Q: What does PBEsol give for AlCrMo(110) in I4mm, no. 107 (10.8 Å film) (remark: doubtful)?
A: The average nearest-neighbor distance is 2.470 Å, the distance between the top and bottom atomic planes of the slab is 9.007 Å and the minimum nearest-neighbour distance is 2.365 Å.

Q: What does HSE06 give for a freestanding sheet of OSn in Pnma, no. 62 (3 layers)?
A: The VBM depth below vacuum is 5.55 eV.
As measured, OSn (P4/nmm) has an ionisation energy of 4.65 eV (film, p-type, measured in air, photoelectron spectroscopy in air).

Task: estimate the PET-OMAD-S (machine-learned potential) result for the (100) surface of W2Mo3 in C2/m (12.9 Å film).
Answer: surface formation energy 3.23 J/m²

Task: estimate the PBEsol result for HfO8SiSnTi in I-4m2, no. 119.
Answer: V/N 11.3 Å³ per atom

Q: What does r2SCAN give for the (110) surface of CsCl-type TlI in Pm-3m (11.9 Å film)?
A: The average nearest-neighbor distance is 3.525 Å, the distance between the top and bottom atomic planes of the slab is 8.957 Å and the minimum nearest-neighbour distance is 3.499 Å.

Q: What does r2SCAN give for a neutral Cl vacancy in a sheet of Cu2WP2Cl2 (28-atom cell) (remark: doubtful)?
A: The VBM depth below vacuum is 4.82 eV.

Task: estimate the r2SCAN result for a neutral C interstitial in Nb2CN in Pmmn (32-atom cell, from the pure elements) (remark: doubtful: it includes the strain energy of another functional's geometry).
Answer: ΔEf 4.78 eV

Q: What does LDA give for CoFe2Ni(110) in P4/mmm, no. 123 (4.0 Å film) (remark: doubtful: the cells may differ in a second way, such as a distortion that only some of them made, so their differences needn't come from the stated change)?
A: The vacuum work function is 5.18 eV.

Q: What does r2SCAN give for Al substituting for Ga in D019 Ti3Ga in P63/mmc (1 in 6)?
A: The lattice constant a is 5.698 Å, the c is 4.617 Å, the average distance from the dopant site to its 12 nearest neighbors is 2.833 Å and the lattice volume change on a per-atom basis is 0.381 %.

Q: What does PBEsol give for ordered In0.375Al0.625Sb in Pm, no. 6?
A: The lattice constant a is 7.699 Å, the b-axis lattice constant is 4.464 Å and the c is 14.77 Å.

Task: estimate the PBEsol result for AgAu2HfZr5(100) in Fmm2, no. 42 (6.9 Å film).
Answer: vacuum work function 3.87 eV

Q: What does PBE give for ordered PbS0.4Se0.6(110) in C2/m, no. 12 (12.3 Å film)?
A: The average nearest-neighbor distance is 2.848 Å, the distance between the top and bottom atomic planes of the slab is 11.03 Å and the minimum nearest-neighbour distance is 2.668 Å.

Q: What does r2SCAN give for a substitutional Zn impurity at the Al site (next to 1 As and 3 Sb) in Al3AsBiSb in P3m1, no. 156 (1 in 12)?
A: The substitutional energy is 0.58 eV.

Q: What does PBE give for Cu3Al in P4/mmm?
A: The D(E) averaged from about 0.4 eV below to about 0.4 eV above EF is 0.310 states/eV per atom.

Task: estimate the LDA result for HfS2 in P63/mmc (remark: doubtful).
Answer: D(E) averaged from about 0.2 eV below to about 0.2 eV above EF 0.186 states/eV per atom

Task: estimate the MACE-MPA-0 (machine-learned potential) result for Y2Re4Si2BC in C2/m.
Answer: compression modulus 177 GPa

Q: What does PBE give for NiPtSi2 in Pmc21, no. 26 (remark: doubtful: it includes the strain energy of another functional's geometry)?
A: The E_f is -0.55 eV atom⁻¹.

Q: What does WC give for defect chalcopyrite Ga2Te4Zn in I-4, no. 82?
A: The V/N is 29.5 Å³ per atom.

Task: estimate the r2SCAN+D3(BJ)-ATM result for a neutral S vacancy (site 4 of 4) in MoVS4 in P-3m1 (48-atom cell, from the pure elements) (remark: doubtful: it includes the strain energy of another functional's geometry).
Answer: ΔEf 3.19 eV

Q: What does PBEsol give for AlTi(11-20) in P-6m2, no. 187 (5.8 Å film) (remark: doubtful: it includes the strain energy of another functional's geometry)?
A: The surface formation energy is 1.74 J/m².

Task: estimate the PBE result for a (0001) film of Zr3CN (about 10 Å thick, with B for the outermost C).
Answer: D(E) averaged from about 0.2 eV below to about 0.2 eV above EF 0.755 states/eV per atom

Task: estimate the LDA result for GaInS3(100) in C2/m, no. 12 (8.0 Å film) (remark: doubtful: it includes the strain energy of another functional's geometry).
Answer: surface formation energy 0.47 J/m²

Q: What does PBE give for a neutral Zn interstitial in ordered Cd0.4Zn0.6S in Cm, no. 8 (30-atom cell)?
A: The maximum displacement of a host atom from its unrelaxed position is 0.119 Å.

Task: estimate the HSE06@PBE result for the neutral Hf vacancy (site 2 of 2) in CHf in P63mc, no. 186 (32-atom cell).
Answer: theoretical maximum bandgap in the neighbourhood of the Fermi energy 0.847 eV and theoretical gap between the highest occupied and lowest unoccupied levels 0.344 eV

Task: estimate the rev-vdW-DF2 result for Al2Cu in I4/mmm, no. 139.
Answer: D(E) averaged from about 0.4 eV below to about 0.4 eV above EF 0.345 states/eV per atom

Task: estimate the HSE06@PBE result for the (0001) surface of InGaO3 in R-3 (4.7 Å film).
Answer: theoretical band-gap energy 2.98 eV
In the lab, bulk InGaO3 (β-Ga2O3 type, C2/m) shows a band gap of 3.3 eV (approximate).

Q: What does PBE0 give for rhombohedral BaO3Ti in R3m, no. 160?
A: The theoretical band-gap energy is 4.81 eV.
In the lab, BaO3Ti (tetragonal, P4mm) shows a band gap of 3.3 eV.

Q: What does r2SCAN give for LiFeSSe in P3m1?
A: The E_f is -0.41 eV atom⁻¹.

Q: What does PET-OMAD-S (machine-learned potential) give for Au2MgZnPt8 in Cm?
A: The aggregate shear-wave velocity VS is 1.708 km/s and the Debye temperature from elastic constants is 231.5 K.

Task: estimate the PET-OMAD-S (machine-learned potential) result for BiSb3SeTe5 in Cm, no. 8.
Answer: E_f -0.17 eV atom⁻¹

Task: estimate the PBE result for a freestanding sheet of SSeW in R3m, no. 160 (2 layers) (remark: doubtful).
Answer: VBM depth below vacuum 5.64 eV

Q: What does HSE06@PBE give for the (100) surface of ZrGeO4 in C2/m (16.9 Å film)?
A: The theoretical smallest valence-to-conduction band gap at the same k-point is 5.463 eV.